- Ga3Al2As4P (R3m): PET-OMat-S (machine-learned potential) elastic constant C44 35.95 GPa, Poisson's ratio (Hill) 0.243, empirical Vickers hardness estimate 6.126 GPa, speed of sound (longitudinal, polycrystalline) 5.290 km/s, polycrystalline transverse sound velocity 3.084 km/s, θD from elastic constants 357.5 K
- Sn2SbI (P-6m2): PET-OMAD-S (machine-learned potential) elastic constant C44 22.80 GPa, Poisson's ratio (Hill) 0.294, speed of sound (longitudinal, polycrystalline) 2.985 km/s, polycrystalline transverse sound velocity 1.611 km/s, θD from elastic constants 167.4 K
- Y4GaN5 (R-3m): MACE-MPA-0 (machine-learned potential) elastic constant C44 71.74 GPa, Poisson's ratio (Hill) 0.314, speed of sound (longitudinal, polycrystalline) 6.366 km/s, polycrystalline transverse sound velocity 3.317 km/s, θD from elastic constants 461.4 K
- LaMnZn2 (P4/mmm): SevenNet-l3i5 (machine-learned potential) elastic constant C44 42.76 GPa